{"compound": "Si3Ge (P-4m2) with Sb on 6.25% of the Ge sites (7.5×10²⁰ cm⁻³)", "system": "ordered alloy, periodic array of neutral dopants, at the undoped r2SCAN lattice, no spin-orbit coupling", "method": "LAK on r2SCAN geometries", "remark": "not checked against measurements", "shift of the valence band edge on doping (aligned at the host's cores) [eV]": -0.044, "spectral weight kept by the valence band edge [%]": 100, "share of the valence band edge on Sb [%]": 2.6, "shift of the conduction band edge on doping (aligned at the host's cores) [eV]": -0.115, "spectral weight kept by the conduction band edge [%]": 95, "share of the conduction band edge on Sb [%]": 6.4}
{"compound": "heavily doped InAs (F-43m) with 3.12% substitution of In by Sn ([Sn] = 5.6×10²⁰ cm⁻³)", "system": "periodic array of neutral dopants, at the undoped r2SCAN+rVV10 lattice, no spin-orbit coupling", "method": "DFT-r2SCAN", "remark": "not checked against measurements", "shift of the valence band edge on doping (aligned at the host's cores) [eV]": -0.041, "spectral weight kept by the valence band edge [%]": 99, "share of the valence band edge on Sn [%]": 0.5, "shift of the conduction band edge on doping (aligned at the host's cores) [eV]": -0.094, "spectral weight kept by the conduction band edge [%]": 97, "share of the conduction band edge on Sn [%]": 2.5}
{"compound": "WSe2 (2H polytype, P63/mmc) containing 6.7×10²⁰ Re atoms per cm³ on 4.17% of its W lattice sites", "system": "bulk layered crystal, periodic array of neutral dopants, at the undoped r2SCAN+rVV10 lattice, site symmetry mm2, no spin-orbit coupling", "method": "r2SCAN on r2SCAN+rVV10 geometries", "remark": "not checked against measurements; another form is close in energy, and other methods may prefer it", "shift of the valence band edge on doping (aligned at the host's cores) [eV]": -0.032, "spectral weight kept by the valence band edge [%]": 97, "share of the valence band edge on Re [%]": 4.1, "spin splitting of the valence band edge (minority minus majority) [eV]": 0.035, "shift of the conduction band edge on doping (aligned at the host's cores) [eV]": -0.014, "spectral weight kept by the conduction band edge [%]": 81}
{"compound": "heavily doped InP (F-43m) with 3.12% substitution of P by Bi ([Bi] = 6.1×10²⁰ cm⁻³)", "system": "periodic array of neutral dopants, at the undoped r2SCAN+rVV10 lattice, no spin-orbit coupling", "method": "TASK on r2SCAN geometries", "remark": "not checked against measurements", "shift of the valence band edge on doping (aligned at the host's cores) [eV]": 0.131, "spectral weight kept by the valence band edge [%]": 88, "share of the valence band edge on Bi [%]": 10, "shift of the conduction band edge on doping (aligned at the host's cores) [eV]": 0.001, "spectral weight kept by the conduction band edge [%]": 96, "share of the conduction band edge on Bi [%]": 0.8}
{"compound": "W-substituted β-Ga2O3 (C2/m, W on Ga sites, W/(W+Ga) = 4.17 at.%, 1.6×10²¹ cm⁻³)", "system": "periodic array of neutral dopants, site beside 6 O, at the undoped r2SCAN lattice, site symmetry m, no spin-orbit coupling", "method": "DFT-r2SCAN", "remark": "not checked against measurements; dopant states pin the Fermi level, so the carrier count is an estimate", "shift of the valence band edge on doping (aligned at the host's cores) [eV]": -0.050, "spectral weight kept by the valence band edge [%]": 98, "share of the valence band edge on W [%]": 0.1, "spin splitting of the valence band edge (minority minus majority) [eV]": 0.017, "shift of the conduction band edge on doping (aligned at the host's cores) [eV]": 0.104, "spectral weight kept by the conduction band edge [%]": 80}
{"compound": "Si (Fd-3m) doped with 1.56 at.% substitutional Pb (7.7×10²⁰ cm⁻³)", "system": "periodic array of neutral dopants, at the undoped r2SCAN lattice, no spin-orbit coupling", "method": "TASK on r2SCAN geometries", "remark": "not checked against measurements", "shift of the valence band edge on doping (aligned at the host's cores) [eV]": 0.068, "spectral weight kept by the valence band edge [%]": 95, "share of the valence band edge on Pb [%]": 5.2, "shift of the conduction band edge on doping (aligned at the host's cores) [eV]": -0.014, "spectral weight kept by the conduction band edge [%]": 93, "share of the conduction band edge on Pb [%]": 2.9}
{"compound": "MoS2 (2H polytype, P63/mmc) containing 3.7×10²⁰ P atoms per cm³ on 1% of its S lattice sites", "system": "bulk layered crystal, periodic array of neutral dopants, at the undoped r2SCAN+rVV10 lattice, no spin-orbit coupling", "method": "TASK on r2SCAN+rVV10 geometries", "remark": "not checked against measurements", "shift of the valence band edge on doping (aligned at the host's cores) [eV]": 0.055, "spectral weight kept by the valence band edge [%]": 96, "share of the valence band edge on P [%]": 2.1, "shift of the conduction band edge on doping (aligned at the host's cores) [eV]": 0.011, "spectral weight kept by the conduction band edge [%]": 98, "share of the conduction band edge on P [%]": 0.1}
{"compound": "SiGe (F-43m) with Tl on 3.12% of the Si sites (7.3×10²⁰ cm⁻³)", "system": "ordered alloy, periodic array of neutral dopants, at the undoped r2SCAN lattice, no spin-orbit coupling", "method": "LAK on r2SCAN geometries", "remark": "not checked against measurements", "shift of the valence band edge on doping (aligned at the host's cores) [eV]": 0.245, "spectral weight kept by the valence band edge [%]": 80, "share of the valence band edge on Tl [%]": 7.9, "shift of the conduction band edge on doping (aligned at the host's cores) [eV]": 0.050, "spectral weight kept by the conduction band edge [%]": 97, "share of the conduction band edge on Tl [%]": 1.2}
{"compound": "hexagonal GaN (P63mc) in which Ge substitutes for 1.39% of the Ga (dopant concentration 6.1×10²⁰ cm⁻³)", "system": "periodic array of neutral dopants, at the undoped r2SCAN lattice, no spin-orbit coupling", "method": "TASK on r2SCAN geometries", "remark": "not checked against measurements", "shift of the valence band edge on doping (aligned at the host's cores) [eV]": -0.031, "spectral weight kept by the valence band edge [%]": 99, "share of the valence band edge on Ge [%]": 0.1, "shift of the conduction band edge on doping (aligned at the host's cores) [eV]": -0.078, "spectral weight kept by the conduction band edge [%]": 99, "share of the conduction band edge on Ge [%]": 1.3}
{"compound": "Si (Fd-3m) doped with 0.781 at.% substitutional C (3.9×10²⁰ cm⁻³)", "system": "periodic array of neutral dopants, at the undoped r2SCAN lattice, no spin-orbit coupling", "method": "DFT-r2SCAN", "remark": "not checked against measurements", "shift of the valence band edge on doping (aligned at the host's cores) [eV]": 0.001, "spectral weight kept by the valence band edge [%]": 98, "share of the valence band edge on C [%]": 0.7, "shift of the conduction band edge on doping (aligned at the host's cores) [eV]": -0.004, "spectral weight kept by the conduction band edge [%]": 96, "share of the conduction band edge on C [%]": 1.2}
{"compound": "SnO2:P (P42/mnm, 4.17% of the Sn sublattice, [P] = 1.1×10²¹ cm⁻³)", "system": "periodic array of neutral dopants, at the undoped r2SCAN lattice, no spin-orbit coupling", "method": "LAK on r2SCAN geometries", "remark": "not checked against measurements", "shift of the valence band edge on doping (aligned at the host's cores) [eV]": 0.113, "spectral weight kept by the valence band edge [%]": 86, "share of the valence band edge on P [%]": 0.0, "shift of the conduction band edge on doping (aligned at the host's cores) [eV]": -0.241, "spectral weight kept by the conduction band edge [%]": 96, "share of the conduction band edge on P [%]": 2.8}
{"compound": "tantalum-doped R3m InGaZnO4 with a dopant concentration of 3.1×10²¹ cm⁻³ (25% of the gallium sites)", "system": "crystal with Ga and Zn in separate layers, periodic array of neutral dopants, at the undoped r2SCAN lattice, no spin-orbit coupling", "method": "TASK on r2SCAN geometries", "remark": "not checked against measurements", "shift of the valence band edge on doping (aligned at the host's cores) [eV]": -0.185, "spectral weight kept by the valence band edge [%]": 95, "share of the valence band edge on Ta [%]": 0.8, "spin splitting of the valence band edge (minority minus majority) [eV]": 0.017, "shift of the conduction band edge on doping (aligned at the host's cores) [eV]": -0.083, "spectral weight kept by the conduction band edge [%]": 95}
{"compound": "Ge (Fd-3m) doped with 0.781 at.% substitutional Sn (3.4×10²⁰ cm⁻³)", "system": "periodic array of neutral dopants, at the undoped r2SCAN lattice, no spin-orbit coupling, conduction band edge taken at L", "method": "TASK on r2SCAN geometries", "remark": "not checked against measurements", "shift of the valence band edge on doping (aligned at the host's cores) [eV]": 0.012, "spectral weight kept by the valence band edge [%]": 99, "share of the valence band edge on Sn [%]": 1.3, "shift of the conduction band edge on doping (aligned at the host's cores) [eV]": 0.007, "spectral weight kept by the conduction band edge [%]": 99, "share of the conduction band edge on Sn [%]": 0.5}
{"compound": "Tl-doped InAs (F-43m, 6.25% of In sites substituted, 1.1×10²¹ cm⁻³)", "system": "periodic array of neutral dopants, at the undoped r2SCAN+rVV10 lattice, no spin-orbit coupling", "method": "DFT-r2SCAN", "remark": "not checked against measurements", "shift of the valence band edge on doping (aligned at the host's cores) [eV]": 0.027, "spectral weight kept by the valence band edge [%]": 99, "share of the valence band edge on Tl [%]": 1.9, "shift of the conduction band edge on doping (aligned at the host's cores) [eV]": -0.072, "spectral weight kept by the conduction band edge [%]": 99, "share of the conduction band edge on Tl [%]": 4.1}
{"compound": "aluminum-doped R3m InGaZnO4 with a dopant concentration of 1.4×10²¹ cm⁻³ (11.1% of the indium sites)", "system": "crystal with Ga and Zn in separate layers, periodic array of neutral dopants, at the undoped r2SCAN lattice, no spin-orbit coupling", "method": "DFT-r2SCAN", "remark": "not checked against measurements", "shift of the valence band edge on doping (aligned at the host's cores) [eV]": 0.013, "spectral weight kept by the valence band edge [%]": 98, "share of the valence band edge on Al [%]": 0.0, "shift of the conduction band edge on doping (aligned at the host's cores) [eV]": 0.022, "spectral weight kept by the conduction band edge [%]": 100, "share of the conduction band edge on Al [%]": 1.1}
{"compound": "SnO2:P (P42/mnm, 6.25% of the Sn sublattice, [P] = 1.7×10²¹ cm⁻³)", "system": "periodic array of neutral dopants, at the undoped r2SCAN lattice, no spin-orbit coupling", "method": "LAK on r2SCAN geometries", "remark": "not checked against measurements", "shift of the valence band edge on doping (aligned at the host's cores) [eV]": 0.147, "spectral weight kept by the valence band edge [%]": 86, "share of the valence band edge on P [%]": 0.0, "shift of the conduction band edge on doping (aligned at the host's cores) [eV]": -0.364, "spectral weight kept by the conduction band edge [%]": 94, "share of the conduction band edge on P [%]": 4.1}
{"compound": "Ti-doped ZnO (P63mc, 2.78% of Zn sites substituted, 1.2×10²¹ cm⁻³)", "system": "periodic array of neutral dopants, at the undoped r2SCAN lattice, no spin-orbit coupling", "method": "LAK on r2SCAN geometries", "remark": "not checked against measurements", "shift of the valence band edge on doping (aligned at the host's cores) [eV]": -0.008, "spectral weight kept by the valence band edge [%]": 81, "share of the valence band edge on Ti [%]": 0.1, "shift of the conduction band edge on doping (aligned at the host's cores) [eV]": -0.015, "spectral weight kept by the conduction band edge [%]": 98, "share of the conduction band edge on Ti [%]": 0.9}
{"compound": "GaN (P63mc) with Te on 1.39% of the N sites (6.1×10²⁰ cm⁻³)", "system": "periodic array of neutral dopants, at the undoped r2SCAN lattice, no spin-orbit coupling", "method": "TASK on r2SCAN geometries", "remark": "not checked against measurements", "shift of the valence band edge on doping (aligned at the host's cores) [eV]": 0.034, "spectral weight kept by the valence band edge [%]": 94, "share of the valence band edge on Te [%]": 9.2, "shift of the conduction band edge on doping (aligned at the host's cores) [eV]": -0.043, "spectral weight kept by the conduction band edge [%]": 96, "share of the conduction band edge on Te [%]": 0.4}
{"compound": "heavily doped InP (F-43m) with 3.12% substitution of P by Ge ([Ge] = 6.1×10²⁰ cm⁻³)", "system": "periodic array of neutral dopants, at the undoped r2SCAN+rVV10 lattice, no spin-orbit coupling", "method": "HSE06 on r2SCAN geometries", "remark": "not checked against measurements", "shift of the valence band edge on doping (aligned at the host's cores) [eV]": 0.201, "spectral weight kept by the valence band edge [%]": 84, "share of the valence band edge on Ge [%]": 10, "shift of the conduction band edge on doping (aligned at the host's cores) [eV]": 0.066, "spectral weight kept by the conduction band edge [%]": 98, "share of the conduction band edge on Ge [%]": 1.2}
{"compound": "tantalum-doped R3m InGaZnO4 with a dopant concentration of 1.4×10²¹ cm⁻³ (11.1% of the gallium sites)", "system": "crystal with Ga and Zn in separate layers, periodic array of neutral dopants, at the undoped r2SCAN lattice, no spin-orbit coupling", "method": "DFT-r2SCAN", "remark": "not checked against measurements", "shift of the valence band edge on doping (aligned at the host's cores) [eV]": -0.107, "spectral weight kept by the valence band edge [%]": 91, "share of the valence band edge on Ta [%]": 0.2, "shift of the conduction band edge on doping (aligned at the host's cores) [eV]": -0.032, "spectral weight kept by the conduction band edge [%]": 98, "share of the conduction band edge on Ta [%]": 1.1}
{"compound": "InP (F-43m) with C on 6.25% of the In sites (1.2×10²¹ cm⁻³)", "system": "periodic array of neutral dopants, at the undoped r2SCAN+rVV10 lattice, site symmetry 3m, no spin-orbit coupling", "method": "DFT-r2SCAN", "remark": "not checked against measurements; another form is close in energy, and other methods may prefer it", "shift of the valence band edge on doping (aligned at the host's cores) [eV]": 0.025, "spectral weight kept by the valence band edge [%]": 71, "share of the valence band edge on C [%]": 2.2, "spin splitting of the valence band edge (minority minus majority) [eV]": -0.073, "shift of the conduction band edge on doping (aligned at the host's cores) [eV]": -0.399, "spectral weight kept by the conduction band edge [%]": 51}
{"compound": "heavily doped InAs (F-43m) with 3.12% substitution of As by C ([C] = 5.6×10²⁰ cm⁻³)", "system": "periodic array of neutral dopants, at the undoped r2SCAN+rVV10 lattice, no spin-orbit coupling", "method": "DFT-r2SCAN", "remark": "not checked against measurements", "shift of the valence band edge on doping (aligned at the host's cores) [eV]": 0.027, "spectral weight kept by the valence band edge [%]": 98, "share of the valence band edge on C [%]": 2.0, "shift of the conduction band edge on doping (aligned at the host's cores) [eV]": -0.059, "spectral weight kept by the conduction band edge [%]": 97, "share of the conduction band edge on C [%]": 2.1}
{"compound": "La-substituted β-Ga2O3 (C2/m, La on Ga sites, La/(La+Ga) = 8.33 at.%, 3.2×10²¹ cm⁻³)", "system": "periodic array of neutral dopants, site beside 6 O, at the undoped r2SCAN lattice, no spin-orbit coupling", "method": "TASK on r2SCAN geometries", "remark": "not checked against measurements", "shift of the valence band edge on doping (aligned at the host's cores) [eV]": -0.063, "spectral weight kept by the valence band edge [%]": 71, "share of the valence band edge on La [%]": 1.0, "shift of the conduction band edge on doping (aligned at the host's cores) [eV]": 0.290, "spectral weight kept by the conduction band edge [%]": 82, "share of the conduction band edge on La [%]": 1.1}
{"compound": "2H-MoSe2 (P63/mmc) with 6.25% of the Se atoms replaced by Br (2.0×10²¹ cm⁻³)", "system": "bulk layered crystal, periodic array of neutral dopants, at the undoped r2SCAN+rVV10 lattice, no spin-orbit coupling", "method": "LAK on r2SCAN+rVV10 geometries", "remark": "not checked against measurements; its carriers are neither clearly free nor bound", "shift of the valence band edge on doping (aligned at the host's cores) [eV]": -0.067, "spectral weight kept by the valence band edge [%]": 96, "share of the valence band edge on Br [%]": 0.4, "spin splitting of the valence band edge (minority minus majority) [eV]": 0.101}